Computed values

1. amorphous In-Ga oxide (In:Ga = 1:5), Ga atom (bonded to 5 O; 3.84 Å from the defect) at an O vacancy with one H 2.8 Å away (charge -1; as H on metal; the missing O was bonded to 3 Ga; the metals nearest to the vacant site are Ga at 1.5 Å, Ga at 1.7 Å, Ga at 2.2 Å, Ga at 3.2 Å and Ga at 3.3 Å): LAK on r²SCAN geometries (remark: such values missed their lab check; a learned potential made the glass; metals trap two of the electrons, and in HSE06 such forms are almost never as stable as charge +1) C_Q (e²qQ/h) of ⁷¹Ga 14.6 MHz
2. rutile GeO2 (P42/mnm), vanadium (V, which isn't a vacancy) on Ge's site, charge +1: r²SCAN (remark: such values missed their lab check) initial-state O 1s core-level binding energy shift relative to the pristine crystal, averaged over 2 atoms at 1.9 Å from the defect center (lower value of 2 inequivalent site types at that distance) 0.59 eV, average initial-state O 1s core-level shift (CLS, binding-energy scale) from pristine bulk for 4 atoms in the shell 1.9 Å from the defect center, higher in value of the shell's 2 environments 0.81 eV, initial-state contribution to the Ge 2p XPS binding-energy shift from the pristine crystal, averaged over 2 atoms 2.9 Å from the defect centre 0.48 eV, initial-state O 1s core-level binding energy shift relative to the pristine crystal, averaged over 4 atoms at 3.4 Å from the defect center (lower value of 2 inequivalent site types at that distance) 0.29 eV, average initial-state O 1s core-level shift (CLS, binding-energy scale) from pristine bulk for 3 atoms in the shell 3.4 Å from the defect center, higher in value of the shell's 2 environments 0.39 eV
3. tetragonal ZrO2 (P42/nmc), on a (011) polar-phase template at +2% epitaxial strain, each phase in its own minimum-energy orientation: GGA-PBEsol (remark: the same calculation in r2SCAN+rVV10 missed its lab check) energy difference from the polar Pca2_1 film, E − E_film(Pca2_1) 40.6 meV per formula unit
4. aqueous cleavage of the Si-N bond of Si(OPO(OH)2)(OH)2-NHSiH3 (a cluster model of nitride in phosphoric acid) by F⁻ with NH4⁺, 1 M pre-complexed etchant, +3 explicit H2O, associative route: r²SCAN-D4/SMD//B3LYP-D4 (remark: this method missed its lab check; a deeper minimum may come first, from which it would be higher; ωB97M-V's Si-N barriers are far below those from measured etch rates) Gibbs energy of activation at 25 °C taken as the largest increase from the reactants or any preceding minimum 33.6 kJ/mol, log10 of the per-bond transition state theory rate in s⁻¹ at 25 °C with 1 M preformed etchant complex 6.9
5. hydroxylated (001) surface of monoclinic HfO2 with 7.6 bridging OH groups per nm², surface Hf atom (bonded to 6 O, and to C of the adsorbate; 1.2 Å below the adsorbate-free surface's top heavy atom) beside intact adsorbed HfCp(NMe2)3, surface concentration Γ = 0.95 nm⁻²: HSE06 ΔSCF on r²SCAN+rVV10 geometries (remark: its lab check passed, but had no case like this; partly dissociated, with a bond stretched by over 18%; its calibration, in a metal, may not carry over; at best metastable, as a reacted form is lower; less sure for a transition metal in a compound) Hf 4f7/2 BE (vs. E_vac of the adsorbate-free surface, one-point calibration to experiment) 21.09 eV
6. In-As bond breaking by acid hydrolysis (H3O⁺, aqueous) in the In(OH)2(H2O)-AsH2 cluster model of InAs, hydrolysis in 1 M etchant with 4 extra explicit solvent waters: ωB97M-V/SMD//B3LYP-D4 (remark: this method missed its lab check; includes the metal's uptake of water; the metal may hold too few waters) E_el(reactant complex) − E_el(separated reactants) -125.5 kJ/mol, electronic energy of the first transition state relative to the separated reactants (3 H transfers) -9.9 kJ/mol, electronic energy of the intermediate relative to the separated reactants (with the bond whole and no new group other than water on the metal) -73.9 kJ/mol, electronic energy of the second transition state (In–As bond breaking) with respect to the isolated reactants -50.3 kJ/mol, electronic energy of the product complex relative to the isolated reactants -66.9 kJ/mol
7. Zn impurity at the fcc Cu Σ9[1-10](111)/(-1-15) asymmetric tilt grain boundary, 1.00 nm² per solute atom: GGA-PBEsol (remark: only its sign in r2SCAN was checked against measurements) Rice-Wang change in work of separation per solute atom, solute left in its as-cleaved position (negative if embrittling) -0.12 eV
8. hydroxylated α-Al2O3(0001) surface with 15.3 bridging OH groups per nm², C atom (bonded to N and 3 C) of intact adsorbed Ta(NtBu)(NMe2)3, surface concentration Γ = 0.73 nm⁻²: r²SCAN ΔSCF on r²SCAN+rVV10 geometries (remark: its lab check passed, but had no case like this) C 1s BE (vs. E_vac of the adsorbate-free surface, one-point calibration to experiment) 289.94 eV
9. α-cristobalite SiO2(101) slab bearing 4.9 single silanols (≡Si-OH) per square nanometer of surface, band of the Si-O stretch of OH bonded to Si (mixed with the bend of OH bonded to Si; motion of the slab's own bonds; the lower in wavenumber of 2 such; 2 modes per cell) at the reacting site before the step O-SiMe3* + SiH2(NEt2)2 → O-SiH2(NEt2)* + SiMe3(NEt2) (earlier: SiMe3(NMe2) binds at O-H and loses NMe2 as HNMe2), supercell cross-section 1.6 nm²: rev-vdW-DF2 (remark: not checked against measurements) IR intensity per cell with the field normal to the surface 180 km/mol
10. third transition state in the aqueous oxidation of the Si-Si bond of Si(OH)2-Si on an edge of a ten-atom cage cut from silicon and capped with H, as on a (100) face (a cluster model of silicon) by H2O2 with F⁻, 3 further explicit waters, etchant at 1 mol/L, its parts already together, multistep oxidation; at this point: Si-O forms, O-O breaks and 2 H transfers: B3LYP-D4/C-PCM Si–Si distance to the leaving group 4.065 Å, imaginary frequency magnitude 514 1/cm
11. O interstitial near the amorphous HfO2/amorphous In2O3 interface, 3.1 Å inside a-HfO2 from interface 1, Hf coordination number 3 (q = 0) and 3 (q = -2): r²SCAN (remark: one site in one model; one charge is only metastable; includes a wider rearrangement of the stack; the defect moves or rebonds away from this site; not converged with the cell's size; its depth differs with its charge; the same calculation in HSE06 missed its lab check) (0/-1) charge transition level above the a-In2O3 VBM 1.31 eV
12. N on O's site in amorphous Ga-Zn oxide (Ga:Zn = 2:1), mean over sites: r²SCAN (remark: a learned potential made the glass; not checked against measurements, and a related check on crystals missed; the RPA puts such levels lower in energy) trap depth E_c − E_t (-/+) 1.19 eV
13. zinc-blende ZnS(110), with one H2S for each top Zn, a third of them split into SH and H, surface S atom (bonded to Zn, and to Si of the adsorbate; accepting 2 H bonds from S; 0.1 Å below the adsorbate-free surface's top heavy atom) beside the adsorbed product of the step S-H* + SiH3(NiPr2) → S-SiH3* + HNiPr2, coverage 0.82 per nm²: HSE06 ΔSCF on r²SCAN+rVV10 geometries (remark: its lab check passed, but had no case like this; the surface is metastable, as it has a lower form; the product may have lower forms) S 2p3/2 BE (vs. E_vac of the adsorbate-free surface, one-point calibration to experiment) 166.25 eV, S 2p3/2 binding energy shift relative to the substrate peak -0.11 eV
14. ferroelectric Pca2_1 ZrO2(001) film sandwiched between Mo(110) electrodes under short-circuit conditions, 8 cation planes thick, bcc Mo strained to fit the film, abrupt single-domain model, polarization counted from cubic fluorite, with 1/2 O added and 1/2 H added for each outermost cation at its top interface, polarized away from the top interface: TASK on r²SCAN+rVV10 geometries (remark: not checked against measurements) change in conduction band offset at the top electrode relative to the stoichiometric interface -0.15 eV
15. cleavage of the Ge–Si bond by aqueous OH⁻ in the Ge(SiH3)(OH)F-SiH3 cluster model of SiGe, explicit solvation by 3 further H2O, 1 mol dm⁻³ etchant, by an associative mechanism: PBE0-D3(BJ)/SMD//B3LYP-D4 (remark: this method missed its lab check) relative free energy of the product complex (PC) at 25 °C, with the sum of the isolated reactants set to zero -28.5 kJ/mol
16. non-crystalline In-Ga oxide of metal composition In:Ga = 2:1, Ga atom (bonded to 4 O; 3.32 Å from the defect) at an O vacancy holding one H (charge +1; as H on metal; the missing O was bonded to 2 In and 2 Ga; nearest metals In at 1.9 Å, Ga at 2.0 Å, In at 2.1 Å, Ga at 2.9 Å and Ga at 3.6 Å): HSE06 on r²SCAN geometries (remark: such values missed their lab check; a learned potential made the glass; includes a lasting rearrangement of the glass) C_Q (e²qQ/h) of ⁷¹Ga 20.1 MHz
17. Zn substituting for Zr in amorphous Zr41Si11N48, site-averaged: RPBE on r²SCAN geometries (remark: not checked against measurements; a learned potential made the glass; other atoms move most in some hops; some hops don't start from their lowest state; some hops differ from the host atom's; only 2 sites gave a value; sites were chosen for an easy hop of the host's atom) vacancy-hop activation energy relative to Zr self-diffusion (migration barrier difference minus binding energy) -1.56 eV
18. Pca2₁ Hf0.5Zr0.5O2 with 12.5% Ho on cation sites, compensated by vacancies on 3.12% of O sites, σ = 0, Hf14Zr14Ho4O62 SQS (one configuration), monodomain, direction 1 = longest axis, direction 3 = +P defined from the fluorite structure: r²SCAN (remark: not checked against measurements) elastic modulus C44 74 GPa, elastic modulus C55 58 GPa, elastic modulus C66 97 GPa
19. AlN(10-10) with one NH2 on each surface Al atom and one H on each surface N atom, intact adsorbed SiCl4, surface concentration Γ = 1.08 nm⁻²: r²SCAN on r²SCAN+rVV10 geometries ΔE_vac relative to the adsorbate-free surface 2.50 eV
20. (0001)-oriented β-Si3N4 with surface concentrations of 6.0 × 10¹⁴ NH2/cm² and 6.0 × 10¹⁴ NH/cm², C atom (in C12H29N3Ta; bonded to N and 3 C) of the adsorbed product of the step N-H* + Ta(NtBu)(NEt2)3 → N-Ta(NtBu)(NEt2)2* + HNEt2, surface concentration Γ = 0.67 nm⁻²: PBEsol ΔSCF on r²SCAN+rVV10 geometries (remark: its lab check passed, but had no case like this; the product may have lower forms) C 1s BE (vs. E_vac of the adsorbate-free surface, one-point calibration to experiment) 290.22 eV
21. individual Y atom on the (100) surface of Ni: r²SCAN+rVV10 (remark: this method missed its lab check on metal adatoms) adatom adsorption energy, E_ads = E(slab+atom) − E(slab) − E(atom) -5.960 eV
22. amorphous phase of In-Ga-Zn-O with 5:1:3 cation stoichiometry, Ga atom (bonded to 4 O; 3.33 Å from the defect) at interstitial H (charge -1; as H on metal; nearest metals Zn at 1.7 Å, In at 1.9 Å, Zn at 2.6 Å, In at 3.2 Å and In at 3.3 Å): HSE06 on r²SCAN geometries (remark: such values missed their lab check; a learned potential made the glass; usually not the lowest form at this charge; includes a lasting rearrangement of the glass; the sign means little, as η is near 1) C_Q (e²qQ/h) of ⁷¹Ga 10.3 MHz
23. C1 N1 Ti2 (I41/amd, #141), Ir diffusing by the vacancy mechanism, ordered-alloy cell, substitutional defect at Ti as a complex with a Ti monovacancy: PBEsol on r²SCAN geometries (remark: not checked against measurements; activation energies built on it missed their lab check) migration barrier in all three dimensions 4.28 eV, highest saddle-point energy for solute jumps, relative to the most stable solute–vacancy pair 2.96 eV
24. CCC* dissociation into C2* and C* on the Al/Co-terminated CoAl(110) surface: harmonic transition-state theory on RPBE//rev-vdW-DF2 (remark: the program warned about an electronic state) log10 of the reverse rate constant in s⁻¹ at 300 °C, per site at unit coverages 2.1